| compound | symmetry | case | theory | remark | result | experimental value |
|---|---|---|---|---|---|---|
| TaNbCo2Cu2 | Cm | neutral Cu vacancy (V_Cu) (next to 1 Co and 5 Cu), 36-atom cell, from the pure elements | DFT-PBEsol | - | energy of formation 1.51 eV | - |
| Bi2Sb4STe8 | Cm | - | r2SCAN+rVV10 | - | formation energy per atom -0.19 eV/atom | - |
| TaNi3 | Pm-3n | substitutional Cu on the Ni site (Cu_Ni), 1 in 24 | DFT-r2SCAN | - | N(E) within ~0.4 eV of E_F 0.797 states/eV per atom | - |
| L12 TiIr3 | Pm-3m | Mo substituting for Ir, 1 in 24 | r2SCAN+SOC | - | N(E) within ~0.4 eV of E_F 0.709 states/eV per atom | - |
| Ba5Sr2 | - | (11-20) film, about 10 Å thick ({110} on the underlying cubic axes) | vdW-DF3-opt2 | - | N(E) within ~0.2 eV of E_F 1.295 states/eV per atom | - |
| Mo2C | R-3m | (11-20) surface, 8.9 Å film | r2SCAN+SOC | - | calculated band-gap energy 0.00 eV | bulk MoC0.5 (alloy, β, hexagonal, P63/mmc): band gap 0 eV (a metal, no gap) |
| YbMgGe | Pnma | (100) surface, 10.8 Å film | DFT-r2SCAN | - | N(E) within ~0.2 eV of E_F 2.772 states/eV per atom | - |
| AgSbH6 | Fm-3m | - | WC | - | N(E) within ~0.4 eV of E_F 0.133 states/eV per atom | - |
| Li2BaSiTe4 | I-42m | - | PET-MAD-S 1.6 (machine-learned potential) | - | cell volume per atom 31.6 Å^3/atom | - |
| Ti2C | I4_1/amd | substitutional Na on the Ti site (Na_Ti), 1 in 16 | DFT-HSE06 | - | substitutional energy 4.37 eV | - |
| HfIrSn | F-43m | - | DFT-PBEsol | - | lowest optical phonon frequency at Γ (imaginary shown as negative) 141.4 cm⁻¹ | - |
| Y6N5F | C2/m | (010) surface plane, 5.2 Å film | AM05 | doubtful: it includes the strain energy of another functional's geometry | surface energy per unit area 3.03 J/m2 | - |